First-principles data

formula	symmetry	system	method	remark	result
gas-phase protolysis MoH2(EtCp)2 + N2H4 → MoH2(NH2NH)(EtCp) + EtCpH	-	EtCpH: 1-ethylcyclopentadiene	ωB97X-D3(BJ)	-	reaction entropy at 298 K and 1 bar 30.4 J/(mol K); zero-point contribution to the reaction enthalpy -6.6 kJ/mol
non-crystalline In–Ga–Zn oxide with [In]:[Ga]:[Zn] = 2:1:2	-	O atom (bonded to 3 In; 3.25 Å from the defect) at an O vacancy with one H 2.9 Å away (charge -1; as H on metal; the missing O was bonded to 2 Ga and 1 Zn; the metals nearest to the vacant site are In at 2.1 Å, In at 2.1 Å, Zn at 2.2 Å, Zn at 3.3 Å and Ga at 3.4 Å)	LAK on r2SCAN geometries	such values missed their lab check; a learned potential made the glass; it may ionize in a larger cell; metals trap two of the electrons, and in HSE06 such forms are almost never as stable as charge +1; includes a lasting rearrangement of the glass	quadrupole coupling C_Q of ¹⁷O 3.45 MHz
ZrF<sub>4</sub>* + AlI<sub>3</sub>* → AlFI<sub>3</sub>* + ZrF<sub>3</sub>* over Al-terminated ZrAl<sub>3</sub>(110) in the D0_23 structure	-	-	RPBE//rev-vdW-DF2	this method puts whole depositions too far uphill	reaction energy (each species adsorbed separately) 1.04 eV
molybdenum (Mo)	No. 229	pair of an off-centre F in a vacant Mo site and a substitutional S on the Mo site, 108-site supercell, 5.00 Å apart, on lattice sites 4.46 Å apart, sharing no host neighbours, F beside 5 Mo	r2SCAN	this method missed its lab check on indium's pairs in Cu and Ag; may include binding to the vacancy beside F	binding energy (positive if they attract) -0.008 eV
monoclinic HfO2	P21/c	Ca on Hf's site next to a vacancy of O, on the O site with 3 Hf neighbours at a mean 2.08 Å, net spin 0 μB at charge 0 and 1 μB at charge -1, in a metastable form at charge -1	HISS	the host also self-traps holes; such values missed their lab check	emission width at 0 K (hole capture at charge -1) 0.55 eV
interstitial O near the interfaces of the Hf<sub>0.5</sub>Zr<sub>0.5</sub>O<sub>2</sub>/SiO<sub>2</sub>/Si(001) structure	-	2.8 Å into the amorphous Hf0.5Zr0.5O2 from interface 2, the first interface of SiO2 with Hf0.5Zr0.5O2, bonded to 2 Hf + 1 Zr at charge -2	r2SCAN	one site in one model; shallow levels aren't counted; the defect moves or rebonds away from this site	stable charge across the gap of Si -2 e
a-InGaO (In:Ga = 1:5)	-	O atom (bonded to 3 Ga; 3.23 Å from the defect) at an O vacancy holding one H (charge +1; as H on metal; the missing O was bonded to 1 In and 2 Ga; nearest metals Ga at 1.7 Å, In at 2.2 Å, Ga at 2.8 Å, Ga at 3.0 Å and Ga at 3.3 Å)	HSE06 on r2SCAN geometries	such values missed their lab check; a learned potential made the glass; includes a lasting rearrangement of the glass	quadrupole coupling C_Q of ¹⁷O 6.30 MHz
barium tin oxide (BaSnO<sub>3</sub>)	No. 221	mode I cleavage on (100), cubic perovskite structure, cut between atomic planes 2.07 Å apart, with Ba and O outermost on one side and Sn and O on the other	r2SCAN	not checked against measurements	peak traction (in rigid separation) 18.7 GPa; opening at the peak traction 0.41 Å
an extra Ni atom in porous organosilicate glass (SiCOH) with two methyl groups to three Si	-	charge +2, Fermi level at mid-gap, mean over cells' lowest sites	PBEsol on r2SCAN geometries	not checked against measurements; the glass is a bond-switching model	solution energy (against bulk Ni) 5.59 eV; solution energy (against a free Ni atom) 0.13 eV
single Al adatom on bare rutile TiO2(110)	-	-	transition-state theory on HSE06//r2SCAN+rVV10 with r2SCAN+rVV10's prefactor	the same calculation in r2SCAN+rVV10 missed its lab check on barriers; the adatom is metastable, as it's lower once it enters or rearranges the surface; the program warned about an electronic state; may depend on the cell and k-mesh; depends on the slab's thickness	rate per path of hopping in the easiest direction (25 °C) 1.7e+10 s⁻¹; rate per path of hopping in the easiest direction (100 °C) 9.4e+10 s⁻¹; rate per path of hopping in the easiest direction (250 °C) 6.9e+11 s⁻¹; rate per path of hopping in the easiest direction (400 °C) 2.1e+12 s⁻¹
B substituting for W in amorphous W<sub>39</sub>Si<sub>23</sub>N<sub>38</sub>	-	mean over sites	PBEsol on r2SCAN geometries	not checked against measurements; a learned potential made the glass; sites were chosen for an easy hop of the host's atom	barrier to hop into a neighbouring W vacancy 1.10 eV
Be substituting for Ta in amorphous Ru<sub>37</sub>Ta<sub>37</sub>N<sub>26</sub>	-	mean over sites	r2SCAN	not checked against measurements; a learned potential made the glass; only 2 sites gave a value	substitution energy (against bulk Be and bulk Ta) 1.69 eV
Ti solute at the Σ = 27 (115)[1-10] symmetrical tilt boundary in face-centred cubic Cu	-	1.0 solute atoms per nm²	RPBE	the same calculation in r2SCAN missed its lab check; may depend on the cell's size	segregation energy from its most stable site in bulk Cu (negative if bound) (most stable site) -0.31 eV
Cl on O's site in amorphous InGaZnO4	-	at an O site originally bonded to Ga at 1.83 Å, Ga at 1.85 Å, Zn at 1.96 Å	HSE06	a learned potential made the glass; not checked against measurements; one site in one model	Fermi level, counted upwards from the conduction band minimum, at which the ion takes two electrons and parts into a neutral O vacancy and a distant ion (charge +1) 0.56 eV
molybdenum monocarbide (MoC)	No. 187	Si replacing Mo (Si<sub>Mo</sub>), rich limits set by the pure elements or spontaneous vacancies, ignoring other compounds	PBEsol on r2SCAN geometries	not checked against measurements	solution energy (Mo-rich, Si from bulk Si) 3.85 eV; solution energy (C-rich, Si from bulk Si) 3.40 eV
a-InZnO (In:Zn = 1:5)	-	O atom (neighbours Zn at 1.96 Å (which has 4 O), Zn at 1.97 Å (4 O), In at 2.18 Å (6 O), Zn at 2.35 Å (5 O)), defect-free, quenched sample 6, 1 eV broadening, energy scale calibrated to ZnO's measured peak	LAK with a full core hole on r2SCAN geometries	not checked against measurements; a learned potential made the glass	peak cross-section of the O K-edge absorption (1st of 3 peaks) 0.91 Mb; peak cross-section of the O K-edge absorption (2nd of 3 peaks) 0.93 Mb; peak cross-section of the O K-edge absorption (3rd of 3 peaks) 0.51 Mb
non-crystalline In–Ga–Zn oxide with [In]:[Ga]:[Zn] = 1:4:1	-	O atom (neighbours Ga at 1.85 Å (which has 4 O), Ga at 1.86 Å (4 O), In at 2.23 Å (5 O); 2.84 Å from the defect) at an O vacancy holding one H (charge +1; as H on metal; the missing O was bonded to 1 In and 2 Ga; nearest metals Ga at 2.1 Å, In at 2.5 Å, Ga at 2.6 Å, Ga at 3.2 Å and Ga at 3.4 Å)	r2SCAN	not checked against measurements; a learned potential made the glass; without the cell's charged background, about 0.2 eV higher per unit of positive charge; with the core hole its sign may differ	initial-state O 1s binding-energy shift (relative to its element's mean in the defect-free film) 0.65 eV; initial-state O 1s binding-energy shift (relative to the same atom without the defect) 0.34 eV
reaction Ni(acac)2* → Ni(CH3C(O)CC(CH3)O)(acac)* + H* on Al/Ni-terminated NiAl(110) precovered with 1.8 CH3CH(CH2)CH3 per nm²	-	1.64 nm² cell, acac: acetylacetonate	RPBE//rev-vdW-DF2	any barrier to entering the layer is left out	energy of the transition state relative to the gas-phase reactant 2.65 eV
8-formula-unit BaTiO<sub>3</sub> perovskite supercell with 1 Zn substituted for Ba	-	stress-free, space group P4mm, pseudocubic axes a ≤ b ≤ c	PBEsol on r2SCAN+rVV10 geometries	this method missed its lab check	optical permittivity along a 6.08; optical permittivity along b 6.08; optical permittivity along c 5.30
a-InGaO (In:Ga = 1:1)	-	In atom (with a share of the trapped electrons; neighbours O at 2.08, 2.11 and 2.27 Å; nearest metal Ga at 2.65 Å; 1.47 Å from the defect) at an O vacancy with one H 3.3 Å away (charge -1; as H on metal; the missing O was bonded to 1 In and 2 Ga; the metals nearest to the vacant site are In at 1.5 Å, Ga at 1.7 Å, Ga at 2.7 Å, Ga at 3.5 Å and In at 3.7 Å)	HSE06 on r2SCAN geometries	such values missed their lab check, which had only other elements; a learned potential made the glass; metals trap two of the electrons, and in HSE06 such forms are almost never as stable as charge +1	quadrupole coupling C_Q of ¹¹⁵In -446 MHz; field-gradient asymmetry η 0.82
BN	F-43m	S migration by the interstitial mechanism, path: the lowest for long-range travel, charge +2	HSE06	a change of spin could lower the barrier; a rival form or path lies close; not checked against measurements	migration volume (positive if pressure raises the barrier) -0.8 Å³; slope of the migration barrier with tensile biaxial strain in the (001) plane (minimum over orientations) -176 meV/%; slope of the migration barrier with tensile biaxial strain in the (001) plane (maximum over orientations) 158 meV/%; slope of the migration barrier with tensile strain under uniaxial stress along [110] (minimum over orientations) -93 meV/%; slope of the migration barrier with tensile strain under uniaxial stress along [110] (maximum over orientations) 86 meV/%
bare AlN(0001) with a (2×2) Al adatom reconstruction	-	neutral Y atom on Al's site, 1.00 nm² cell	r2SCAN+rVV10	includes a rearrangement of the surface	change in the cell's outward dipole (with Y in an adatom's place, from the slab with Y in the fifth atomic layer) 0.63 e Å; change in the cell's outward dipole (with Y in the top atomic layer (a site that bears an adatom), from the slab with Y in the fifth atomic layer) 0.13 e Å; change in the cell's outward dipole (with Y in the top atomic layer (a threefold site), from the slab with Y in the fifth atomic layer) 0.19 e Å; change in the cell's outward dipole (with Y in the third atomic layer, from the slab with Y in the fifth atomic layer) 0.17 e Å
Q³ α-cristobalite SiO<sub>2</sub>(101) surface (4.9 SiOH nm⁻²)	-	band of the Si-O stretch of OH bonded to Si (mixed with the bend of OH bonded to Si; motion of the slab's own bonds; the higher in wavenumber of 2 such; 2 modes per cell) at the reacting site before the step O-SiMe3* + AlMe2(OiPr) → O-AlMe(OiPr)* + SiMe4 (earlier: SiMe3(NMe2) binds at O-H and loses NMe2 as HNMe2), 1.6 nm² cell	r2SCAN+rVV10	such values missed their lab check in r2SCAN+rVV10	harmonic wavenumber (intensity-weighted mean) 970 cm-1
glassy Hf<sub>2</sub>Si<sub>2</sub>O<sub>5</sub>N<sub>2</sub>	-	one H2O molecule, at one cell's bottleneck, in a ring of 3 Hf, 2 Si, 1 N and 4 O atoms, centred 1.84 Å from the nearest atom of the undisturbed glass, closest contact H to O 1.45 Å, at the transition state	r2SCAN+rVV10	a learned potential made the glass; for the intact gas, which may also react with the glass	harmonic wavenumber of the guest with the glass held still (7th highest mode) 460 cm-1; harmonic wavenumber of the guest with the glass held still (8th highest mode) 360 cm-1
non-crystalline In–Ga–Zn oxide with [In]:[Ga]:[Zn] = 3:2:1	-	Ga atom (bonded to 4 O; 2.64 Å from the defect) at interstitial H (charge -1; as a hydroxyl; nearest metals Ga at 2.6 Å, Ga at 2.6 Å, In at 2.6 Å, Ga at 2.6 Å and In at 2.7 Å)	HSE06 on r2SCAN geometries	such values missed their lab check; a learned potential made the glass; it may ionize in a larger cell; metals trap two of the electrons, and in HSE06 such forms are almost never as stable as charge +1	quadrupole coupling C_Q of ⁷¹Ga -24.4 MHz
NH/TiN(111) (1 ML, bulk-continuation N sites)	-	surface Ti atom (bonded to 3 N, and to O and C of the adsorbate; 0.8 Å above the adsorbate-free surface's top heavy atom) beside intact adsorbed hexafluoroacetylacetone (enol), coverage 1.08 per nm²	RPBE ΔSCF on r2SCAN+rVV10 geometries	its lab check passed, but had no case like this; an idealized termination; a bond of the surface opens	core-level Ti 2p3/2 binding-energy shift (relative to the substrate's own line) 0.48 eV
one cadmium atom on free-standing monolayer 1H-MoSe<sub>2</sub> with a vacancy of one molybdenum and three of its selenium neighbours (cut from the upper face)	-	where it lands from below	r2SCAN+rVV10	this method missed its lab check	height above the sheet's mid-plane -1.89 Å
rhodium silicide (RhSi)	No. 62	one I atom captured by the Si monovacancy, I next to 6 Rh and 4 Si, including the vacancy's formation, I taken from I2 gas, removed Si referred to the pure element	RPBE on rescaled r2SCAN geometries	not checked against measurements	solution energy (without zero-point energy) 3.91 eV; solution energy (with zero-point energy from r2SCAN) 3.94 eV
gaseous SnMe	-	name: methyltin	binary-encounter-Bethe (BEB) theory on Hartree-Fock orbitals with an ωB97M-V threshold	this method missed its lab check	peak total electron-impact ionization cross section 8.31 Å²
Rh(C2H4)2Cp adsorbed on Rh(211) precovered with 7.9 NH per nm²	-	1.78 nm² cell	optB88-vdW//rev-vdW-DF2	the same calculation in rev-vdW-DF2 missed its lab check on clean surfaces	formation energy (against Rh(C2H4)2Cp(g)) -1.04 eV
bilayer-stepped 4H-SiC(0001), otherwise H-saturated	-	reaction H(g) + SiH2Cl* → SiH2* + HCl(g) (abstraction by a radical) at a surface C atom at a step's edge, a neighbouring C bears H, 2.62 nm² cell	HSE06-D3(BJ)//r2SCAN+rVV10	r2SCAN+rVV10 missed its lab check on barriers	activation barrier (from the adsorbed state) 0.67 eV; transition-state energy (relative to the separated reactants) 0.52 eV; reverse barrier (from the adsorbed products) 0.53 eV; overall barrier (largest rise from any state to a later one, desorption included) 0.67 eV
a bilayer of boron phosphide on MoSSe (Se-Mo-S from the bottom) in AbA Bc stacking	-	sites lettered from the bottom, anions in capitals, strained to a common lattice	rev-vdW-DF2	not checked against measurements	electrostatic potential step (vacuum above minus below) -506.7 mV; interlayer shear mode of rigid layers 28.7 cm-1; interlayer breathing mode of rigid layers 59.1 cm-1